Within HSE06 hybrid DFT, Ti₄CN₂ [I4/mmm, tetragonal] (cell parameters taken from Hf₄CN₂) is found to have a density of states within about 0.2 eV of the Fermi level of 0.537 states/eV per atom.